{"formula": "CsNaMoCl6", "sg": "P312", "case": "+2.4% biaxial strain in the (0001) plane", "xc": "PBEsol+DMFT", "largest long-lived d-shell local moment in the paramagnetic state [μ_B]": 1.856, "highest instantaneous on-site magnetic moment of the d electrons [μ_B]": 2.250}
{"formula": "AlBCr2", "sg": "P6_3/mmc", "case": "-1.6% uniaxial strain along [11-20]", "xc": "PBEsol+DMFT", "largest long-lived d-shell local moment in the paramagnetic state [μ_B]": 0.335, "highest instantaneous on-site magnetic moment of the d electrons [μ_B]": 1.923, "quasiparticle mass enhancement": 1.326}
{"formula": "Cl6KLiPd", "sg": "P312", "case": "-2.4% biaxial strain in the (11-20) plane", "xc": "PBEsol+DMFT", "largest long-lived d-shell local moment in the paramagnetic state [μ_B]": 0.043, "highest instantaneous on-site magnetic moment of the d electrons [μ_B]": 1.072}
{"formula": "Ir2NiPt", "sg": "I-4m2", "case": "-0.75% biaxial strain in the (001) plane", "xc": "PBEsol+DMFT", "largest long-lived d-shell local moment in the paramagnetic state [μ_B]": 0.199, "highest instantaneous on-site magnetic moment of the d electrons [μ_B]": 1.055, "quasiparticle mass enhancement": 1.267}
{"formula": "GaHfVZn", "sg": "F222", "xc": "PBEsol+DMFT", "largest long-lived d-shell local moment in the paramagnetic state [μ_B]": 0.644, "highest instantaneous on-site magnetic moment of the d electrons [μ_B]": 1.994, "quasiparticle mass enhancement": 1.493}
{"formula": "BiRhSe", "sg": "P2_13", "xc": "PBEsol+DMFT", "largest long-lived d-shell local moment in the paramagnetic state [μ_B]": 0.000, "highest instantaneous on-site magnetic moment of the d electrons [μ_B]": 1.162}
{"formula": "AgNiP", "sg": "P-6m2", "xc": "PBEsol+DMFT", "largest long-lived d-shell local moment in the paramagnetic state [μ_B]": 0.060, "highest instantaneous on-site magnetic moment of the d electrons [μ_B]": 0.985, "quasiparticle mass enhancement": 1.152}
{"formula": "Hf3Ru2Pt", "sg": "P4/mmm", "xc": "PBEsol+DMFT", "largest long-lived d-shell local moment in the paramagnetic state [μ_B]": 0.075, "highest instantaneous on-site magnetic moment of the d electrons [μ_B]": 1.472, "quasiparticle mass enhancement": 1.039}
{"formula": "Mn2FeNi9", "sg": "P-3m1", "xc": "PBEsol+DMFT", "largest long-lived d-shell local moment in the paramagnetic state [μ_B]": 3.483, "highest instantaneous on-site magnetic moment of the d electrons [μ_B]": 3.652}
{"formula": "LiLuNiSn", "sg": "F-43m", "case": "+1% biaxial strain in the (001) plane", "xc": "PBEsol+DMFT", "largest long-lived d-shell local moment in the paramagnetic state [μ_B]": 0.000, "highest instantaneous on-site magnetic moment of the d electrons [μ_B]": 0.983}
{"formula": "Al3CoGe2Sc3", "sg": "P-62m", "xc": "PBEsol+DMFT", "largest long-lived d-shell local moment in the paramagnetic state [μ_B]": 0.067, "highest instantaneous on-site magnetic moment of the d electrons [μ_B]": 1.374, "quasiparticle mass enhancement": 1.068}
{"formula": "Ir5Mo", "sg": "Cmmm", "case": "at 12 GPa", "xc": "PBEsol+DMFT", "largest long-lived d-shell local moment in the paramagnetic state [μ_B]": 0.094, "highest instantaneous on-site magnetic moment of the d electrons [μ_B]": 1.743, "quasiparticle mass enhancement": 1.024}
{"formula": "Al3Pd2RuZr3", "sg": "P-62m", "xc": "PBEsol+DMFT", "largest long-lived d-shell local moment in the paramagnetic state [μ_B]": 0.053, "highest instantaneous on-site magnetic moment of the d electrons [μ_B]": 1.455, "quasiparticle mass enhancement": 1.016}
{"formula": "CaNbNO2", "sg": "P4mm", "xc": "PBEsol+DMFT", "largest long-lived d-shell local moment in the paramagnetic state [μ_B]": 0.000, "highest instantaneous on-site magnetic moment of the d electrons [μ_B]": 1.453}
{"formula": "Mg2Rh", "sg": "I4/mcm", "xc": "PBEsol+DMFT", "largest long-lived d-shell local moment in the paramagnetic state [μ_B]": 0.005, "highest instantaneous on-site magnetic moment of the d electrons [μ_B]": 0.887, "quasiparticle mass enhancement": 1.040}
{"formula": "S3Ti", "sg": "Cmcm", "xc": "PBEsol+DMFT", "largest long-lived d-shell local moment in the paramagnetic state [μ_B]": 0.023, "highest instantaneous on-site magnetic moment of the d electrons [μ_B]": 1.448}
{"formula": "LuFeNO", "sg": "P4/mmm", "xc": "PBEsol+DMFT", "largest long-lived d-shell local moment in the paramagnetic state [μ_B]": 3.824, "highest instantaneous on-site magnetic moment of the d electrons [μ_B]": 3.853}
{"formula": "AsGeNi5", "sg": "P4/mmm", "xc": "PBEsol+DMFT", "largest long-lived d-shell local moment in the paramagnetic state [μ_B]": 0.061, "highest instantaneous on-site magnetic moment of the d electrons [μ_B]": 0.996, "quasiparticle mass enhancement": 1.367}
{"formula": "S2Se3TeV3", "sg": "Cm", "xc": "PBEsol+DMFT", "largest long-lived d-shell local moment in the paramagnetic state [μ_B]": 0.611, "highest instantaneous on-site magnetic moment of the d electrons [μ_B]": 1.897, "quasiparticle mass enhancement": 1.560}
{"formula": "GeMn2", "sg": "P6_3/mmc", "case": "-1% biaxial strain in the (0001) plane", "xc": "PBEsol+DMFT", "largest long-lived d-shell local moment in the paramagnetic state [μ_B]": 3.191, "highest instantaneous on-site magnetic moment of the d electrons [μ_B]": 3.423}
{"formula": "MnPb2Sc3", "sg": "P-3m1", "xc": "PBEsol+DMFT", "largest long-lived d-shell local moment in the paramagnetic state [μ_B]": 3.524, "highest instantaneous on-site magnetic moment of the d electrons [μ_B]": 3.650}
{"formula": "ordered Hf0.5Zr0.5RuSb", "sg": "P-4m2", "case": "-1.2% uniaxial strain along [110]", "xc": "PBEsol+DMFT", "largest long-lived d-shell local moment in the paramagnetic state [μ_B]": 0.126, "highest instantaneous on-site magnetic moment of the d electrons [μ_B]": 1.444, "quasiparticle mass enhancement": 1.070}
{"formula": "GaNTi2", "sg": "R-3m", "case": "at 5 GPa", "xc": "PBEsol+DMFT", "largest long-lived d-shell local moment in the paramagnetic state [μ_B]": 0.092, "highest instantaneous on-site magnetic moment of the d electrons [μ_B]": 1.547, "quasiparticle mass enhancement": 1.183}
{"formula": "Fe3Se", "sg": "Cmcm", "xc": "PBEsol+DMFT", "largest long-lived d-shell local moment in the paramagnetic state [μ_B]": 2.546, "highest instantaneous on-site magnetic moment of the d electrons [μ_B]": 2.763}